MACE-MPA-0 (machine-learned potential) predicts that Pb4CdTe3S2 in Imm2 (remark: doubtful: the cell and its end members may not have kept one structure) has a mixing energy relative to Pb4CdTe5 and Pb4CdS5 in the Immm structure of 39.81 meV atom⁻¹.
DFT-r2SCAN predicts that Pb4CdTe2S3 in Immm (remark: doubtful: the cell and its end members may not have kept one structure) has a mixing energy relative to Pb4CdTe5 and Pb4CdS5 in the Immm structure of 39.85 meV atom⁻¹.